DFT results

- rutile iridium oxide, Va_O×: r2SCAN with the RPA's correction energy of a vacancy of O with the RPA's correction 3.56 eV
- MgZnO₂ (I4₁/amd), Va_O×: r2SCAN with the RPA's correction energy of a vacancy of O with the RPA's correction 5.92 eV